DFT results

Calculations on NbMo2WIr8Al4 (I4/mmm) with r²SCAN-L yield a computed band gap E_g of 0.0 eV.
Calculations on the (001) ordered Ga0.2Al0.8N surface (Immm, No. 71) (21.7 Å thick) with TASK yield a computed band gap E_g of 2.2 eV.